Computed values

compound	system	method	remark	result
the reaction MoI* → Mo* + I* on Mo(110) precovered with 14.3 Si per nm²	1.12 nm² cell	rev-vdW-DF2	this method missed its lab check on clean surfaces' barriers; the surface itself rearranges; an adsorbed state may be short-lived; the layer rearranges into a higher form than its reference, and a lower one may exist; the top lies below the separated reactants or products	Ea from the adsorbed reactant 0.18 eV
the reaction SiBr2N(CH3)2* → N(CH3)2* + SiBr2* on Si-terminated C49-TiSi2(021) (axes a < c < b)	-	rev-vdW-DF2	-	breaking N-Si bond distance at the TS 2.70 Å; TS imaginary mode frequency with a frozen slab (absolute value) 120 cm-1; transition-state net Bader charge of the adsorbate -0.91 e; ZPE difference between transition state and initial state -0.05 eV
CCN(ads) → C2(ads) + N(ads) on Si-terminated tetragonal WSi2(112)	-	RPBE//rev-vdW-DF2	not checked against measurements	reaction energy relative to isolated adsorbed species, without coadsorbate interactions 0.60 eV
Σ9 (7 7 10)/(-1 -1 14)[1-10] asymmetric tilt grain boundary in bcc Ta	-	DFT (r2SCAN)	not checked against measurements; the work of separation may be too high; may not be converged; may depend on the cell's size	W_sep 4.50 J m⁻²
bare W(110)	bis(ethylcyclopentadienyl)ruthenium adsorbed on a full inhibitor layer of butylphosphonic acid (bound by BuPO3H2 → PC4H10O3* + ½ H2; 5.4 per nm²), 1.48 nm² cell	rev-vdW-DF2//r²SCAN+rVV10	not checked against measurements	ΔE_ads for the molecularly adsorbed state (negative = stable) -0.49 eV
amorphous SiO2	one N2 molecule	transition-state theory on r²SCAN on r²SCAN+rVV10 geometries	not checked against measurements; a learned potential made the glass; uncertain by an order of magnitude or more	dilute-gas permeability at 25 °C (log10 of the value in mol/(m s Pa), median of 5 cells) -34.2; dilute-gas permeability at 200 °C (log10 of the value in mol/(m s Pa), median of 5 cells) -27.1; dilute-gas permeability at 400 °C (log10 of the value in mol/(m s Pa), median of 5 cells) -23.5; dilute-gas permeability at 900 °C (log10 of the value in mol/(m s Pa), median of 5 cells) -19.7
hydroxylated monoclinic HfO2(-111), with 2.3 terminal OH and 2.3 bridging OH per nm²	surface Hf atom (bonded to 6 O, and to O of the adsorbate; 1.9 Å below the adsorbate-free surface's top heavy atom) beside the adsorbed product of the step O-Hf(C5H5)(NMe2)2* + O3 → O-Hf(C5H5)(NMe2)(NMeCH2-OOOH)* (earlier: HfCp(NMe2)3 binds at O-H and loses NMe2 as HNMe2), coverage 0.76 per nm²	HSE06 ΔSCF on r²SCAN+rVV10 geometries	its lab check passed, but had no case like this; the product may have lower forms; less sure for a transition metal in a compound	EB(Hf 4f7/2) − EB(substrate Hf 4f7/2) 0.10 eV
bond cleavage in Ta(NH)Cl2* yielding TaNCl2* + H* on ε-TaN(10-11) terminated by N atoms	-	optB88-vdW//rev-vdW-DF2	this method puts whole depositions too far uphill	reaction energy relative to isolated adsorbed species, without coadsorbate interactions -0.74 eV
gaseous SnF(OH)3⁻	doublet, anion of: fluorotrihydroxotin	ωB97X-D3(BJ)	-	lowest Hirshfeld spin on a single OH ligand 0.04; highest sum of Hirshfeld atomic spin populations over one hydroxo ligand 0.16
rearranged form of amorphous Si3N4 with NH2 and NH, after adsorbing 6.9 HCl per nm²	reaction HCl(g) → HCl(surface, split or whole), 1.16 nm² cell	rev-vdW-DF2//r²SCAN+rVV10	not checked against measurements; a rebuilt layer, which a real surface needn't reach; its edge-sharing tetrahedra may be unusually reactive; one patch of a glass that a learned potential made	mean ΔE_rxn from zero up to this coverage -1.30 eV; average reaction energy from 5.2 per nm² to this coverage -0.91 eV
one Li atom on free-standing monolayer 1H-MoS2 with one S vacancy in the upper face, at 4% biaxial tension	-	r²SCAN+rVV10	this method missed its lab check	binding strength at the deepest site, measured from the isolated atom (positive if bound) 3.09 eV; energy of the transition state for crossing the sheet, with the free atom as zero 0.39 eV; energy change on moving one Li atom from the bulk to its most stable site -1.47 eV; ΔETS for passing through the sheet (ref. bulk Li) 2.01 eV; lowest-energy-site energy with respect to an adatom on the pristine monolayer -0.56 eV; ΔETS for passing through the sheet (ref. adatom on pristine sheet) 2.92 eV
the reaction Mo(NH)Br* + H* → Mo(NH)* + HBr* on Mo/N-terminated β-Mo2N(001)	-	r²SCAN+rVV10//rev-vdW-DF2	this method puts whole depositions too far uphill; the program warned about an electronic state	reaction energy relative to isolated adsorbed species, without coadsorbate interactions 3.06 eV
gaseous TiH2Cl2	name: dichlorodihydridotitanium	PBE0-D3(BJ)//ωB97X-D3(BJ)	not checked against measurements	VIE 11.44 eV; adiabatic IE with rearrangement upon ionization 7.75 eV; EA (vertical) 1.88 eV; adiabatic electron affinity Eea 2.30 eV; negative-ion vertical detachment energy 2.60 eV
substitutional Sc at a site 2.1 Å below the Ru(0001) surface	-	rev-vdW-DF2	this method missed its lab check on pure metals	substitution energy of Sc for Ru relative to bulk Sc and bulk Ru -0.60 eV; segregation energy ΔE_seg referenced to a like site 4.2 Å beneath the surface (negative values favour this site) -0.40 eV
SiCl4(ads) on clean Ti(0001)	coverage 0.84 per nm², intact	r²SCAN+rVV10	the slab's magnetism is unchecked; the slab's magnetism is probably much exaggerated; at best metastable, as a reacted form is lower in r2SCAN+rVV10	ΔΦ_ads -0.57 eV; absolute value of the Hirshfeld magnetic moment on the adsorbate 0.46 Bohr magnetons
cubic aluminum monophosphide	Ge atom occupying a P lattice site	DD-RSH-CAM	this method missed its lab check on levels	E_ZPL (electron capture, initial charge 0) 1.48 eV; lattice reorganization energy λ (e⁻ capture, initial q = 0) 0.42 eV; mean energy of the phonons coupled to electron capture by a center of charge 0 43 meV; S (Huang–Rhys, lower bound) for e⁻ capture at q = 0 9.7; classical barrier height Eb for radiationless electron capture at defect charge 0 0.68 eV; emission peak energy for radiative electron capture in charge state 0 1.06 eV